1. Ga3Sn (space group I4/mmm): r²SCAN Ga 4s PDOS per atom integrated over occupied states 1.4, centroid of the occupied Ga 4s PDOS (EF = 0) -5.07 eV, Ga 4p PDOS per atom integrated over occupied states 1.7, centroid of the occupied Ga 4p PDOS (EF = 0) -4.19 eV, Sn 5s PDOS per atom integrated over occupied states 1.4, centroid of the occupied Sn 5s PDOS (EF = 0) -6.61 eV
2. Sr4PSe2Cl (space group I4/mmm): r2SCAN+rVV10 me* 0.41 m_0
3. MgAg6In2 (space group P42/mnm): r²SCAN DOS at EF 0.27 per eV per atom
4. C15H12AuNO2 (space group P-1): r2SCAN+rVV10 electron mass 9° off the [110] direction 0.97 m_0, electron mass 17° off the [1−10] direction 1.5 m_0, electron m* at 3° relative to the a–b plane normal 13 m_0